Crystal, Space group, Functional, "Smallest vertical gap relative to the band gap Eg, both from DD-r2SCANH [eV]"
ZnInAsSe, R3m, DD-r2SCANH with spin-orbit coupling, 0.00
CuGa3As2Se2, P-4m2, DD-r2SCANH with spin-orbit coupling, 0.00
LaVN₃, P1, DD-r2SCANH with spin-orbit coupling, 0.41
KTlO₂, R3̄m, DD-r2SCANH with spin-orbit coupling, 0.13
Th2S3-type Ti₂O₃, Pnma, DD-r2SCANH, 0.10
LiInMo₂O₈, C2/c, DD-r2SCANH with spin-orbit coupling, 0.00
Ba3Ti2O7, I4/mmm, DD-r2SCANH with spin-orbit coupling, 0.00
ordered Ga₀.₅Al₀.₅Sb, R3m, DD-r2SCANH with spin-orbit coupling, 0.00
InAlTe3, Cc, DD-r2SCANH with spin-orbit coupling, 0.29
AcAgSe₂, P2₁/c, DD-r2SCANH with spin-orbit coupling, 0.00
CuAlGeS₄, I4̄, DD-r2SCANH with spin-orbit coupling, 0.24
Lu₂TiO₅, Cmcm, DD-r2SCANH with spin-orbit coupling, 0.08
ScB3O6, C2, DD-r2SCANH, 0.34
Ca₃Bi₂Ge₃O₁₂, Ia3̄d, DD-r2SCANH with spin-orbit coupling, 0.00
warwickite MgGaO(BO₃), -, DD-r2SCANH with spin-orbit coupling, 0.01
CaTa₂N₄, Cmcm, DD-r2SCANH with spin-orbit coupling, 0.48